DFT (LDA) run on perovskite (SrTiO3)_8 containing 3 Sr-site Nd and 3 Ti-site Al, one special quasirandom structure, stress-free (remark: not checked against measurements) finished: excess energy over a mechanical mixture of 0.625 perovskite SrTiO3 and 0.375 perovskite NdAlO3 = 58.7 meV per formula unit